First-principles data

An In atom (neighbours O at 2.02, 2.11, 2.20, 2.26 and 2.28 Å; nearest metal Zn at 2.96 Å; 2.24 Å from the defect) at an O vacancy with one H 2.1 Å away (charge 0; as H on metal; the missing O was bonded to 1 In, 1 Ga and 2 Zn; the metals nearest to the vacant site are Zn at 1.6 Å, Zn at 1.9 Å, In at 2.2 Å, Ga at 3.0 Å and Ga at 3.5 Å) in amorphous In-Ga-Zn oxide (In:Ga:Zn = 1:1:2) was studied in r²SCAN (remark: not checked against measurements; a learned potential made the glass; it may ionize in a larger cell; this method's Ga and In couplings were 30 to 70% too small in two measured radicals; the isotropic part lacks core polarization; this form is never the stable one in HSE06), where its isotropic ¹¹⁵In hyperfine coupling equals 206 MHz, its principal ¹¹⁵In hyperfine value (smallest in size) equals 188 MHz, its principal ¹¹⁵In hyperfine value (middle in size) equals 193 MHz and its principal ¹¹⁵In hyperfine value (largest in size) equals 237 MHz. Within GGA-PBEsol, polar HfO₂ (Pca2_1, No. 29) with 12.5% La occupancy of the cation positions, the dopants grouped on adjoining sites and 3.12% of the O positions left empty to compensate (stress-free, Hf28La4O62 cell, uniform polarization reversal through the tetragonal structure) (remark: not checked against measurements; the polar phase is strongly distorted) is found to have a switching barrier of 12.6 meV per formula unit, an energy of the reversed state relative to the start, with the dopants left in place of 0.3 meV per formula unit and a spontaneous polarization (half the charge switched along c) of 38.4 μC/cm². Within DD-PBE0 on HSE06 geometries, P on Si's site next to P on Si's site in HfSiO4 (I41/amd) (charge -1, spin 1/2, about C1 symmetry, nucleus: P with 4 O at 1.68 to 1.74 Å and 1 P at 2.23 Å, part of the defect and with the most spin) (remark: this charge is never the stable one) is found to have a net spin on the atom (in its Voronoi cell) of 0.455 electrons. Within LAK on r2SCAN geometries, an O atom (bonded to 2 Ga and 1 Zn; 3.15 Å from the defect) at an O vacancy holding one H (charge -1; as H on metal; the missing O was bonded to 3 Ga; nearest metals Ga at 1.5 Å, Ga at 1.7 Å, Ga at 2.1 Å, Zn at 3.6 Å and Ga at 3.6 Å) in amorphous Ga-Zn oxide (Ga:Zn = 2:1) (remark: such values missed their lab check; a learned potential made the glass; metals trap two of the electrons) is found to have a quadrupole coupling C_Q of ¹⁷O of 5.03 MHz. Within rev-vdW-DF2, the band of the rock of CH3 bonded to N (the higher in wavenumber of 2 such; 3 modes per cell) at the reacting site after the step N-H* + Hf(NMe2)4 → N-Hf(NMe2)3* + HNMe2 on β-phase Si₃N₄ (0001) surface with areal densities of 6.0 NH₂/nm² and 6.0 NH/nm² (1.5 nm² cell) (remark: not checked against measurements; the product may have lower forms) is found to have an infrared intensity (per cell, field normal to the surface) of 14 km/mol. SiH2Cl adsorbed on Ni-terminated δ-Ni2Si(100) (axes b < a < c) precovered with 5.7 Cl per nm² (1.05 nm² cell) was studied in rev-vdW-DF2, where its net Bader charge on the adsorbate equals 0.16 e, its work function change on adsorption equals -0.30 eV and its highest harmonic wavenumber of the adsorbate equals 2185 cm-1. The Si–Zn complex (Si(Ga)–Zn(Ga)) in gallium nitride (charge 0, C1 symmetry, atom: the defect's Si, with 4 N as neighbours) was studied in r²SCAN, where its on-site force constant (stiffest axis, with all other atoms held) equals 33.1 eV/Å², its on-site force constant (middle axis, with all other atoms held) equals 28.9 eV/Å² and its on-site force constant (softest axis, with all other atoms held) equals 27.9 eV/Å². Within HISS, near-interface P_Si in SiO₂/4H-SiC (polar faces) (0.8 Å into the 4H-SiC from interface 1, the Si face, (0001), of 4H-SiC against SiO2) (remark: one site in one model; a metastable level in HSE06; the same calculation in HSE06 missed its lab check) is found to have a transition level above valence band of 4H-SiC (+1/0) of 3.55 eV and a transition level above valence band of 4H-SiC (0/-1) of 2.92 eV. The F–La complex (F(O)–La(Hf)) in monoclinic hafnium oxide (P2₁/c) (charge +1, spin 1/2, on the O site with 3 Hf at a mean 2.08 Å, about C1 symmetry, nucleus: La with 6 O at 2.28 to 2.43 Å and 1 F at 2.32 Å, part of the defect, 2.35 Å from the atom with the most spin) was studied in HSE (remark: the isotropic part lacks core polarization), where its isotropic ¹³⁹La hyperfine coupling a equals 122 MHz and its axial ¹³⁹La hyperfine coupling b (A∥ = a + 2b) equals 40.6 MHz. Ru on the Zr site in monoclinic zirconia (P2₁/c) (charge +2, spin 1, about C1 symmetry, nucleus: Ru with 7 O at 1.84 to 2.15 Å, part of the defect and with the most spin) was studied in DD-PBE0 on HSE06 geometries (remark: not checked against measurements; the ground state is unsure), where its quadrupole coupling eQVzz/h of ¹⁰¹Ru equals 110 MHz. Within HSE06+D3(BJ), an O vacancy complexed with NH near the amorphous SiO₂/monolayer MoS₂ interface (1.8 Å into the amorphous SiO2 from interface 1) (remark: one site in one model; not checked against measurements) is found to have a binding energy (positive if bound) relative to a free NH radical (charge 0 before and after) of 6.96 eV, a binding energy (positive if bound) relative to a free NH radical (Fermi level at mid-gap of monolayer MoS2) of 6.96 eV and a binding energy (positive if bound) relative to a free NH radical (Fermi level at the CBM of monolayer MoS2) of 6.96 eV. Within HSE06-D3(BJ) on r2SCAN+rVV10 geometries, a bilayer of BiTeCl (Te-Bi-Cl from the bottom) on BiTeCl (Cl-Bi-Te from the bottom) midway between AcB CbA and AcB AcB stacking (sites lettered from the bottom, anions in capitals) (remark: not checked against measurements; sensitive to the layer spacing, which this method didn't relax) is found to have an energy relative to AcB CbA stacking of 22.47 meV per unit cell. Within ωB97M-V//ωB97X-D3(BJ), the vapor-phase conversion of Ta(CH₃)₃Cl₂ and SiCl(CH₃)₃ into Ta(CH₃)₂Cl₃ and Si(CH₃)₄ by exchange of ligands is found to have a Eckart tunneling factor at the highest transition state (100 °C) of 1, a Eckart tunneling factor at the highest transition state (200 °C) of 1, a Eckart tunneling factor at the highest transition state (300 °C) of 1 and a Eckart tunneling factor at the highest transition state (400 °C) of 1. Within ωB97M-V//ωB97X-D3(BJ), the gas-phase dissociation Zr(vinyl)(NMe2)3 → Zr(NMe2)3 + C2H3 (remark: not checked against measurements) is found to have a bond dissociation energy at 0 K of 3.61 eV. Within ωB97M-V//ωB97X-D3(BJ), the gas-phase ion-pair formation e⁻ + W(NMe2) → W⁻ + NMe2⁺ (rearranged) + e⁻ (remark: not checked against measurements) is found to have a thermochemical threshold energy at 0 K of 8.29 eV. Within r2SCAN + T-matrix, La on the Mg site in magnesium oxide (charge +1) (remark: not checked against measurements; the defect's scattering is probably a little low; a charged defect's resonance can depend on the cell's size) is found to have a lowest resonant phonon-scattering frequency (sharp or broad, from the scattering phase shifts) of 3.8 THz. Within r2SCAN+rVV10//rev-vdW-DF2, solid BiNi(thd)2(hfac)3 (molecular crystal, space group P21/c, 4 formula units per primitive cell, an ordered model of a disordered crystal) (remark: the same calculation in rev-vdW-DF2 missed its lab check on differences between like compounds) is found to have a static sublimation energy (no vibrations) of 215.1 kJ/mol and a sublimation enthalpy at 298 K (estimated as the static energy minus 2RT) of 210.1 kJ/mol. Within r2SCAN+rVV10//rev-vdW-DF2, the reaction 11/5 Ti5Si3(s) + SiH2I2(g) → 19/10 Ti5Si4(s) + TiH2(s) + 1/2 TiI4(g) (remark: this method missed its lab check, putting depositions too far uphill) is found to have an electronic reaction energy of -2.76 eV, a reaction free energy with each gas at 1 bar (200 °C) of -2.14 eV, a reaction free energy with each gas at 1 bar (300 °C) of -2.02 eV and a reaction free energy with each gas at 1 bar (400 °C) of -1.90 eV. An O atom (bonded to 4 Zn; 3.51 Å from the defect) at an O vacancy with one H 2.5 Å away (charge -1; as H on metal; the missing O was bonded to 1 In and 3 Zn; the metals nearest to the vacant site are In at 1.6 Å, Zn at 1.8 Å, Zn at 1.8 Å, Zn at 2.1 Å and In at 3.4 Å) in amorphous In-Zn-O with In:Zn = 1:2 was studied in LAK on r2SCAN geometries (remark: such values missed their lab check; a learned potential made the glass; it may ionize in a larger cell; metals trap two of the electrons, and in HSE06 such forms are almost never as stable as charge +1), where its quadrupole coupling C_Q of ¹⁷O equals -2.37 MHz. An ordered monolayer of the thiol C18H38S (R-SH → RS* + ½ H2, R = octadecyl) on clean Ta(110) (5.21 molecules per nm², 2 per cell) was studied in optB88-vdW on rev-vdW-DF2 geometries (remark: this kind of calculation missed its lab check; such changes were mostly too negative; noisy by about 0.05 eV), where its change in work function on coating equals -2.55 eV. Within PBEsol on HSE06 geometries, the N–vacancy complex (N(O)–V(Al)) in θ-alumina (charge 0, spin 1, on the Al site with 4 O at a mean 1.77 Å and the O site with 3 Al at a mean 1.83 Å, about Cs symmetry, nucleus: Al with 6 O at 1.89 to 1.98 Å, part of the defect, 3.75 Å from the atom with the most spin) (remark: the isotropic part lacks core polarization) is found to have an isotropic ²⁷Al hyperfine coupling a of -0.10 MHz and an axial ²⁷Al hyperfine coupling b (A∥ = a + 2b) of 0.35 MHz. Within HSE06 ΔSCF on r2SCAN geometries, the F–Na complex (F(O)–Na(Sn)) in α-tin monoxide (charge 0, atom: O with 3 Sn at 2.14 to 2.16 Å and 1 Na at 2.27 Å, 2.3 Å from the defect) (remark: such values missed their lab check) is found to have a core-level O 1s binding-energy shift (relative to the perfect crystal) of -0.32 eV. Within PBEsol on HSE06 geometries, the Ga–Ge complex (Ga(Si)–Ge(Si)) in low quartz (silica) (charge 0, spin 1/2, about C1 symmetry, nucleus: O with 1 Si at 1.62 Å and 1 Ge at 1.71 Å, 2.8 Å from the atom with the most spin) (remark: HSE06, which gave the structure, may spread the hole too far) is found to have an isotropic ¹⁷O hyperfine coupling a of 1.17 MHz, an axial ¹⁷O hyperfine coupling b (A∥ = a + 2b) of -8.28 MHz, a quadrupole coupling eQVzz/h of ¹⁷O of -6.53 MHz and a net spin on the atom (in its Voronoi cell) of 0.049 electrons. Within HSE, Sr on the Ga site in β-gallium oxide (C2/m) (on the Ga site with 6 O neighbours at a mean 2.00 Å, net spin 1 μB at charge +2 and 2 μB at charge +1) (remark: the same atoms are lower as another defect; the spin is unsure; may be a broken-symmetry spin state; the carrier's state changes on the way, so the curve is extrapolated; the carrier changes its orbital on the way; from an extrapolated curve; such barriers missed their lab check, and real ones can be far lower) is found to have a classical capture barrier from the configuration-coordinate curves (electron capture at charge +2) of 1.19 eV and a Marcus capture barrier (electron capture at charge +2) of 1.41 eV. Within GGA-PBEsol, substitutional As_Si at the coincidence-site interface of C54-structure TiSi₂(001) with wurtzite-structure AlN(0001̄) terminated by N (one solute atom per 0.79 nm², matched at 4:9 surface cells, rotated by 0.1°, AlN strained by 2.5% and 1.9%, with a the shortest axis and c the longest) (remark: not checked against measurements; an idealized interface, with no sites tried inside the AlN) is found to have a segregation energy from a substitutional site in bulk TiSi2 (negative if bound) (most stable site) of -0.17 eV. An O atom (in C9H21O3Ti; bonded to C and Ti; accepting an H bond from O; one of 3 alike) of the adsorbed product of the step O-H* + Ti(OiPr)4 → O-Ti(OiPr)3* + iPrOH on hydroxylated hexagonal (wurtzite) ZnO(101̄0) with terminal OH at 3.0, bridging OH at 3.0 and H₂O at 3.0 per nm² (coverage 0.75 per nm²) was studied in r2SCAN on r2SCAN+rVV10 geometries (remark: the product may have lower forms), where its Bader charge of O (ground state) equals -1.21 e, its Bader charge of O (with the core hole, counting its charge) equals -0.72 e, its adsorbate's gain of Bader electrons with the core hole (which overstates the charge transfer) equals 0.19 and its range of the initial-state O 1s shifts over the like atoms (highest less lowest) equals 0.10 eV. Within r2SCAN+rVV10//rev-vdW-DF2, the reaction Cu(hfac)(vtms)* → Cu(CF3C(O)CC(CF3)O)(vtms)* + H* on Al-terminated θ-CuAl2(001) precovered with 13.7 H per nm² (1.83 nm² cell, hfac: hexafluoroacetylacetonate, vtms: vinyltrimethylsilane, SiC5H12) (remark: the same calculation in rev-vdW-DF2 missed its lab check on clean surfaces' barriers; the surface itself rearranges; the layer rearranges into a higher form than its reference, and a lower one may exist; it may split as it lands; the barrier may be far too high, as the path may not begin at the reactant's lowest pose; may include a further rebuilding of the surface) is found to have an activation barrier from the adsorbed reactant of 3.35 eV. Within rev-vdW-DF2, an ordered monolayer of the carboxylic acid C12H25NO2 (R-COOH → RCOO* + ½ H2, R = 11-aminoundecyl) on bare TiN(100) surface (4.48 molecules per nm², 2 per cell) (remark: this kind of calculation missed its lab check; such changes were mostly too negative) is found to have a change in work function on coating of -0.74 eV. Within r2SCAN+rVV10, one H2O molecule in non-crystalline GeSe (at one cell's lowest site, centred 3.1 Å from the nearest atom of the undisturbed glass, closest contact O to Ge 3.01 Å, at rest) (remark: a learned potential made the glass) is found to have a harmonic wavenumber of the guest with the glass held still (7th highest mode) of 110 cm-1, a harmonic wavenumber of the guest with the glass held still (8th highest mode) of 80 cm-1 and a harmonic wavenumber of the guest with the glass held still (9th highest mode) of 80 cm-1. W replacing Sc at the coincidence interface between Al₃Sc(111) and Ti(0001) (one solute atom per 0.87 nm², matched at 1:4 surface cells, rotated by 0°, Ti strained by -1.6% and -1.6%) was studied in GGA-PBEsol (remark: not checked against measurements; an idealized interface, with no sites tried inside the Ti), where its segregation energy from a substitutional site in bulk Al3Sc (negative if bound) (most stable site) equals -1.11 eV. Si(110), H-capped at every top Si atom, with I in place of 4.8 H per nm² (1.25 nm² cell) was studied in HSE06//r2SCAN+rVV10 (remark: r2SCAN+rVV10 missed its lab check on level shifts), where its highest occupied level of the slab's upper half (relative to vacuum) equals -5.50 eV and its lowest unoccupied level of the slab's upper half (relative to vacuum) equals -4.01 eV. Within HSE, Au on Si's site near the interface of pseudomorphic Si0.75Ge0.25 on Si(001) (2.0 Å into the Si from interface 1, at a site bonded to 4 Si, Fermi level at the VBM of Si0.75Ge0.25, against fcc Au and Si) (remark: one site in one model; a hybrid's energy for a metal is a doubtful reference; not checked against measurements) is found to have a formation energy (charge +2) of 2.28 eV, a formation energy (charge +1) of 1.93 eV, a formation energy (charge 0) of 1.98 eV, a formation energy (charge -1) of 2.34 eV and a formation energy (charge -2) of 3.25 eV.